{"formula": "CH3C(CH)NC(CH3)(O)NC(CH2)CH2 adsorbed on Cu(111)", "xc": "rev-vdW-DF2", "remark": "this method missed its lab check", "formation energy (against CH4(g), NH3(g), H2O(g) and H2(g)) [eV]": 10.53}
{"formula": "two-atom system of uncharged Cd and Xe in free space", "case": "lowest-energy state found, with respect to the isolated atoms", "xc": "scalar-relativistic LDA", "remark": "not checked against measurements", "interaction energy (0.35 Å apart) [eV]": 9428.9, "interaction energy (0.4 Å apart) [eV]": 6576.2, "interaction energy (0.45 Å apart) [eV]": 4767.1, "interaction energy (0.5 Å apart) [eV]": 3531.2, "interaction energy (0.6 Å apart) [eV]": 1994.8, "interaction energy (0.7 Å apart) [eV]": 1166.7}
{"formula": "the gas-phase dissociative electron attachment e⁻ + WO2(NH2)2 → WO2(NH2)⁻ + NH2", "xc": "PBE0-D3(BJ)//ωB97X-D3(BJ)", "remark": "not checked against measurements", "thermochemical threshold energy at 0 K [eV]": 2.56}
{"formula": "Y-doped wurtzite Al₀.₆₇Sc₀.₃₃N with Y on 8.33% of cation sites", "case": "(0001) thin film, in-plane biaxial strain -3%, one Al₂₈Sc₁₆Y₄N₄₈ quasirandom supercell, homogeneous ferroelectric switching along the path through the planar h-BN-like configuration", "xc": "r²SCAN", "spontaneous polarization (half the charge switched along c) [μC/cm²]": 121.1}
{"formula": "a-InGaZnO₄ slab with 6.9 surface OH per nm²", "case": "reaction Ru(tmm)(CO)3 → Ru(tmm)(CO)2* + CO (Ru(tmm)(CO)3 = tricarbonyl(trimethylenemethane)ruthenium), A = 1.16 nm² per cell", "xc": "optB88-vdW//r2SCAN+rVV10", "remark": "not checked against measurements; one patch of a glass that a learned potential made; the slab has a lower form", "reaction energy (from the separated reactants to the adsorbed products) [eV]": 0.20, "reaction energy (from the separated reactants to the separated products) [eV]": 0.38, "desorption energy of the gaseous product [eV]": 0.18}
{"formula": "MoSi₂(110) surface step SiCl₃(a) → SiCl₂(a) + Cl(a) (tetragonal phase, Mo/Si-terminated)", "xc": "RPBE//rev-vdW-DF2", "remark": "not checked against measurements", "reaction energy (each species adsorbed separately) [eV]": -0.27}
{"formula": "gallium(III) oxide (Ga₂O₃)", "sg": "#12", "case": "(-201)-oriented surface, β-gallia-type structure, axes b < c < a, β = 104°, 18.8 Å slab, relaxed in the 1×1 cell, a corrugated cut whose sides interlock by 0.03 Å, with Ga outermost on both sides, for the Ga atom 1.68 Å below the outermost atom", "xc": "r²SCAN", "outward displacement from the bulk site [Å]": 0.46, "lateral displacement from the bulk site [Å]": 0.34, "Bader charge [e]": 1.97, "shortest Ga-O distance [Å]": 1.895}
{"formula": "elementary step Mo(CH₃NCH₂)* + * → Mo* + CH₃NCH₂* on Mo(110)", "xc": "r2SCAN+rVV10//rev-vdW-DF2", "remark": "this method puts whole depositions too far uphill", "reaction energy (each species adsorbed separately) [eV]": -0.20}
{"formula": "cyclo[C(CH₂CH₃)(O)CHCHCHCH]* → CH₃CH₂C(O)CHCHCHCH* on Co(0001)", "xc": "rev-vdW-DF2", "remark": "not checked against measurements", "reaction energy (each species adsorbed separately) [eV]": -0.19}
{"formula": "interstitial hydrogen in amorphous indium zinc oxide (In:Zn = 1:2)", "case": "mean of the samples", "xc": "DD-PBE0", "remark": "a learned potential made the glass; not checked against measurements", "transition level below conduction band (+1/-1, between each charge's most stable site, counting only the hydride at -1) [eV]": -0.79}
{"formula": "a vacancy of Mo beside a vacancy of Te in free-standing monolayer 2H-MoTe2", "xc": "dielectric-dependent range-separated hybrid r2SCAN", "remark": "such values missed their lab check", "transition level above valence band (+1/0) [eV]": 0.30, "transition level below conduction band (+1/0) [eV]": 1.61, "transition level relative to the vacuum level (+1/0) [eV]": -5.10, "transition level above valence band (0/-1) [eV]": 1.00, "transition level below conduction band (0/-1) [eV]": 0.91, "transition level relative to the vacuum level (0/-1) [eV]": -4.40}
{"formula": "SiO₂ glass of ordinary density modelled by the bond-switching method", "case": "one He atom, diffusion bottleneck of a single cell, in an Si9O9 ring, centered 2.1 Å from the closest atom of the guest-free glass, closest contact d(He–O) = 2.32 Å", "xc": "r2SCAN on r2SCAN+rVV10 geometries", "remark": "the same calculation in r2SCAN+rVV10 missed its lab check on average over such films; the glass is a bond-switching model", "barrier to permeation (highest point of the easiest path through the glass, relative to the free gas) [eV]": 0.30, "barrier to diffusion (highest point of the easiest path through the glass, relative to the lowest site) [eV]": 0.31}